DFT results

| compound | symmetry | experiment | functional | remark | result |
|---|---|---|---|---|---|
| CaAl2Si2-type Mg$_2$BaAs$_2$ | - | - | hybrid DFT (HSE06) | - | calculated direct band gap 2.16 eV |
| VZnO$_3$ | P$\bar{1}$, triclinic | - | hybrid DFT (HSE06) | - | calculated direct band gap 2.66 eV; mass per unit volume 5.07 g/cm³; energy above the lowest-energy combination of other phases 59 meV/atom |
| Zn$_2$PI | I$\bar{4}$2d, tetragonal | - | hybrid DFT (HSE06) | - | calculated direct band gap 2.85 eV; calculated fundamental gap including spin–orbit effects 2.68 eV |
| Al$_2$CdSiP$_4$ | Cmc2$_1$, orthorhombic | - | hybrid DFT (HSE06) | - | calculated direct band gap 1.80 eV; calculated fundamental gap including spin–orbit effects 1.75 eV |
| TlLiO | Pnma, orthorhombic | - | DFT (r2SCAN) | - | calculated direct band gap 1.20 eV |
| RbLaSiO4 | Pnma | - | hybrid DFT (HSE06) | - | calculated direct band gap 6.41 eV |
| SnNiF$_8$ | C2/m, monoclinic | - | hybrid DFT (HSE06) | - | calculated direct band gap 2.85 eV; calculated fundamental gap including spin–orbit effects 2.48 eV |
| LuLaSi$_2$B$_2$O$_{10}$ | Pc, monoclinic | - | hybrid DFT (HSE06) | - | calculated direct band gap 7.35 eV; mass per unit volume 5.24 g/cm³; energy above the lowest-energy combination of other phases 34 meV/atom |
| SrSO$_4$ | P2$_1$/c, monoclinic | SrSO4 (celestite, Pnma): density 3.9 g/cm³ (given as specific gravity) | hybrid DFT (HSE06) | - | calculated direct band gap 8.09 eV; mass per unit volume 3.87 g/cm³; energy above the lowest-energy combination of other phases 13 meV/atom |
| Pb$_2$SrS$_3$ | Immm, orthorhombic | - | r²SCAN+rVV10 | - | calculated direct band gap 1.81 eV |
| PrLa$_3$Si$_4$O$_5$N$_6$ | P2$_1$3, cubic | - | hybrid DFT (HSE06) | 4f levels left out | calculated direct band gap 4.80 eV |
| Ge$_{17}$Se$_2$ | P2$_1$/m, monoclinic | - | hybrid DFT (HSE06) | - | calculated direct band gap 0.82 eV |